Simulation summary

- MgAl2S4 (I-42m): PBEsol crystal density 2.28 g/cm³
- hexagonal Mn₃Ti₃BP₂ (P-62m): r2SCAN largest atomic magnetic moment 2.29 μ_B, magnetisation μ0M 0.00 T, spin polarization ratio at the Fermi energy (absolute value) 0.0 %, E(lowest non-FM order) − E(FM) -27.2 meV per magnetic atom
- tetragonal Be₄P₂Te (I-4m2): HSE06 enthalpy of formation -0.33 eV/atom
- cubic InSm₃C (Pm-3m): PBEsol constant-volume pressure rise per kelvin at room temperature from DFT-PBEsol 1.84 MPa/K